Calculated properties

CaMgTe2 in I-42d, #122 was studied in r2SCAN+rVV10, where its formation energy from the elements equals -1.30 eV/atom.